When an isolated neutral N–N atom pair (lowest electronic state found, relative to the separate atoms) is calculated with scalar-relativistic MP2 (remark: not checked against measurements), the interaction energy at a separation of 0.05 Å is 10183.2 eV, the interaction energy at a separation of 0.07 Å is 6526.7 eV, the interaction energy at a separation of 0.1 Å is 3924.6 eV, the interaction energy at a separation of 0.125 Å is 2770.7 eV, the interaction energy at a separation of 0.15 Å is 2036.3 eV and the interaction energy at a separation of 0.2 Å is 1193.6 eV.
We ran scalar-relativistic CCSD(T) on a free pair of neutral selenium and tellurium atoms (lowest electronic state found, relative to the separate atoms) (remark: not checked against measurements) and found that its interaction energy at a separation of 1.3 Å is 59.44 eV, its interaction energy at a separation of 1.4 Å is 39.04 eV, its interaction energy at a separation of 1.5 Å is 24.90 eV, its interaction energy at a separation of 1.6 Å is 15.11 eV, its interaction energy at a separation of 1.8 Å is 3.885 eV and its interaction energy at a separation of 2 Å is -0.986 eV.
When an isolated pair of neutral Xe and Tl atoms (lowest electronic state found, relative to the separate atoms) is calculated with scalar-relativistic Hartree-Fock (remark: not checked against measurements; lacks spin-orbit coupling, which matters here), the interaction energy at a separation of 1.2 Å is 167.5 eV, the interaction energy at a separation of 1.3 Å is 113.1 eV, the interaction energy at a separation of 1.4 Å is 77.99 eV, the interaction energy at a separation of 1.5 Å is 54.69 eV, the interaction energy at a separation of 1.6 Å is 38.91 eV and the interaction energy at a separation of 1.8 Å is 20.35 eV.
When an isolated pair of neutral B and Os atoms (lowest electronic state found, relative to the separate atoms) is calculated with scalar-relativistic PBE0 (remark: not checked against measurements; lacks spin-orbit coupling, which matters here), the interaction energy at a separation of 1.3 Å is 3.340 eV, the interaction energy at a separation of 1.4 Å is -0.451 eV and the interaction energy at a separation of 1.5 Å is -2.835 eV.
We ran scalar-relativistic ωB97M-V on an isolated neutral Te–Te atom pair (lowest electronic state found, relative to the separate atoms) (remark: not checked against measurements) and found that its interaction energy at a separation of 0.8 Å is 780.8 eV, its interaction energy at a separation of 0.9 Å is 497.5 eV, its interaction energy at a separation of 1 Å is 317.5 eV, its interaction energy at a separation of 1.1 Å is 206.1 eV, its interaction energy at a separation of 1.2 Å is 136.6 eV and its interaction energy at a separation of 1.3 Å is 92.11 eV.
When a free pair of neutral scandium and strontium atoms (lowest electronic state found, relative to the separate atoms) is calculated with scalar-relativistic Hartree-Fock (remark: not checked against measurements), the interaction energy at a separation of 0.25 Å is 8550.7 eV, the interaction energy at a separation of 0.3 Å is 5625.5 eV, the interaction energy at a separation of 0.35 Å is 3927.4 eV, the interaction energy at a separation of 0.4 Å is 2710.7 eV, the interaction energy at a separation of 0.45 Å is 1920.0 eV and the interaction energy at a separation of 0.5 Å is 1407.3 eV.
We ran scalar-relativistic PBE0 on a free pair of neutral zinc and cesium atoms (lowest electronic state found, relative to the separate atoms) (remark: not checked against measurements) and found that its interaction energy at a separation of 1.3 Å is 52.69 eV, its interaction energy at a separation of 1.4 Å is 36.63 eV, its interaction energy at a separation of 1.5 Å is 25.81 eV, its interaction energy at a separation of 1.6 Å is 18.44 eV, its interaction energy at a separation of 1.8 Å is 9.860 eV and its interaction energy at a separation of 2 Å is 5.601 eV.
We ran scalar-relativistic LDA on a free pair of neutral chlorine and arsenic atoms (lowest electronic state found, relative to the separate atoms) (remark: not checked against measurements) and found that its interaction energy at a separation of 1.8 Å is -2.595 eV and its interaction energy at a separation of 2 Å is -3.973 eV.
We ran scalar-relativistic LDA on an isolated pair of neutral H and Pb atoms (lowest electronic state found, relative to the separate atoms) (remark: not checked against measurements; lacks spin-orbit coupling, which matters here) and found that its interaction energy at a separation of 1 Å is 10.51 eV, its interaction energy at a separation of 1.1 Å is 5.549 eV, its interaction energy at a separation of 1.2 Å is 2.301 eV, its interaction energy at a separation of 1.3 Å is 0.180 eV, its interaction energy at a separation of 1.4 Å is -1.186 eV and its interaction energy at a separation of 1.5 Å is -2.042 eV.
When a free pair of neutral yttrium and cadmium atoms (lowest electronic state found, relative to the separate atoms) is calculated with scalar-relativistic MP2 (remark: not checked against measurements), the interaction energy at a separation of 0.45 Å is 3736.4 eV, the interaction energy at a separation of 0.5 Å is 2725.8 eV, the interaction energy at a separation of 0.6 Å is 1564.6 eV, the interaction energy at a separation of 0.7 Å is 940.5 eV, the interaction energy at a separation of 0.8 Å is 563.5 eV and the interaction energy at a separation of 0.9 Å is 341.7 eV.
We ran scalar-relativistic Hartree-Fock on a free pair of neutral rhodium and rhenium atoms (lowest electronic state found, relative to the separate atoms) (remark: not checked against measurements) and found that its interaction energy at a separation of 0.4 Å is 7632.7 eV, its interaction energy at a separation of 0.45 Å is 5286.9 eV, its interaction energy at a separation of 0.5 Å is 3732.5 eV, its interaction energy at a separation of 0.6 Å is 2008.0 eV, its interaction energy at a separation of 0.7 Å is 1149.6 eV and its interaction energy at a separation of 0.8 Å is 669.9 eV.
When a free pair of neutral chlorine and ruthenium atoms (lowest electronic state found, relative to the separate atoms) is calculated with scalar-relativistic LDA (remark: not checked against measurements), the interaction energy at a separation of 2 Å is -4.421 eV.
We ran scalar-relativistic PBE0 on a free pair of neutral manganese and bismuth atoms (lowest electronic state found, relative to the separate atoms) (remark: not checked against measurements) and found that its interaction energy at a separation of 0.8 Å is 484.9 eV and its interaction energy at a separation of 0.9 Å is 305.1 eV.
When a free pair of neutral helium and selenium atoms (lowest electronic state found, relative to the separate atoms) is calculated with scalar-relativistic ωB97M-V (remark: not checked against measurements), the interaction energy at a separation of 0.7 Å is 56.09 eV, the interaction energy at a separation of 0.8 Å is 32.95 eV, the interaction energy at a separation of 0.9 Å is 19.59 eV, the interaction energy at a separation of 1 Å is 11.86 eV, the interaction energy at a separation of 1.1 Å is 7.389 eV and the interaction energy at a separation of 1.2 Å is 4.796 eV.
We ran scalar-relativistic ωB97M-V on a free pair of neutral silicon and tellurium atoms (lowest electronic state found, relative to the separate atoms) (remark: not checked against measurements) and found that its interaction energy at a separation of 1.2 Å is 55.54 eV, its interaction energy at a separation of 1.3 Å is 37.02 eV, its interaction energy at a separation of 1.4 Å is 23.80 eV, its interaction energy at a separation of 1.5 Å is 14.29 eV, its interaction energy at a separation of 1.6 Å is 7.544 eV and its interaction energy at a separation of 1.8 Å is -0.294 eV.
When a free pair of neutral iodine and xenon atoms (lowest electronic state found, relative to the separate atoms) is calculated with scalar-relativistic r²SCAN (remark: not checked against measurements), the interaction energy at a separation of 1.4 Å is 83.19 eV, the interaction energy at a separation of 1.5 Å is 59.79 eV, the interaction energy at a separation of 1.6 Å is 42.99 eV, the interaction energy at a separation of 1.8 Å is 22.71 eV, the interaction energy at a separation of 2 Å is 11.79 eV and the interaction energy at a separation of 2.2 Å is 5.996 eV.
We ran scalar-relativistic LDA on a free pair of neutral cobalt and selenium atoms (lowest electronic state found, relative to the separate atoms) (remark: not checked against measurements) and found that its interaction energy at a separation of 1.2 Å is 33.06 eV, its interaction energy at a separation of 1.3 Å is 18.45 eV, its interaction energy at a separation of 1.4 Å is 9.315 eV, its interaction energy at a separation of 1.5 Å is 3.591 eV, its interaction energy at a separation of 1.6 Å is -0.160 eV and its interaction energy at a separation of 1.8 Å is -3.838 eV.
We ran scalar-relativistic PBE0 on an isolated pair of neutral Zr and Lu atoms (lowest electronic state found, relative to the separate atoms) (remark: not checked against measurements) and found that its interaction energy at a separation of 2.4 Å is -1.530 eV.
When a free pair of neutral beryllium and xenon atoms (lowest electronic state found, relative to the separate atoms) is calculated with scalar-relativistic ωB97M-V (remark: not checked against measurements), the interaction energy at a separation of 0.9 Å is 86.05 eV, the interaction energy at a separation of 1 Å is 60.54 eV, the interaction energy at a separation of 1.1 Å is 42.91 eV, the interaction energy at a separation of 1.2 Å is 30.41 eV, the interaction energy at a separation of 1.3 Å is 21.53 eV and the interaction energy at a separation of 1.4 Å is 15.29 eV.
When a free pair of neutral fluorine and iodine atoms (lowest electronic state found, relative to the separate atoms) is calculated with scalar-relativistic MP2 (remark: not checked against measurements), the interaction energy at a separation of 0.2 Å is 8667.4 eV, the interaction energy at a separation of 0.25 Å is 5338.2 eV, the interaction energy at a separation of 0.3 Å is 3526.6 eV, the interaction energy at a separation of 0.35 Å is 2458.6 eV, the interaction energy at a separation of 0.4 Å is 1761.9 eV and the interaction energy at a separation of 0.45 Å is 1276.0 eV.
When a free pair of neutral germanium and zirconium atoms (lowest electronic state found, relative to the separate atoms) is calculated with scalar-relativistic r²SCAN (remark: not checked against measurements; r2SCAN's free Zr atom has a configuration that isn't the lowest in CCSD(T)), the interaction energy at a separation of 1.6 Å is 10.17 eV, the interaction energy at a separation of 1.8 Å is 2.448 eV, the interaction energy at a separation of 2 Å is -0.931 eV and the interaction energy at a separation of 2.2 Å is -2.118 eV.
We ran scalar-relativistic ωB97M-V on an isolated pair of neutral Ca and Au atoms (lowest electronic state found, relative to the separate atoms) (remark: not checked against measurements) and found that its interaction energy at a separation of 2.2 Å is -0.935 eV.
When a free pair of neutral calcium and selenium atoms (lowest electronic state found, relative to the separate atoms) is calculated with scalar-relativistic ωB97M-V (remark: not checked against measurements), the interaction energy at a separation of 2 Å is -0.837 eV and the interaction energy at a separation of 2.2 Å is -2.467 eV.
We ran scalar-relativistic CCSD(T) on a free pair of neutral zirconium and tin atoms (lowest electronic state found, relative to the separate atoms) (remark: not checked against measurements) and found that its interaction energy at a separation of 1.6 Å is 21.69 eV, its interaction energy at a separation of 2 Å is 2.676 eV, its interaction energy at a separation of 2.2 Å is -0.340 eV and its interaction energy at a separation of 2.4 Å is -1.438 eV.